Cd4Cu2S5O [C2/m], at 2.5 GPa by DFT (PBEsol) -> d_max from S to its first coordination shell 2.269 Å, change in cell volume -3.098 %
tetragonal ZnAc2O4 [I4/mmm] by DFT (PBEsol) -> calculated band gap Eg 0.73 eV
cubic TiV15 [Pm-3m] by hybrid DFT (HSE06) -> electronic density of states near the Fermi level (within about 0.4 eV) 1.274 states/eV per atom
tetragonal Ti8In [I4/mmm] by DFT (PBEsol) -> electronic density of states near the Fermi level (within about 0.2 eV) 1.220 states/eV per atom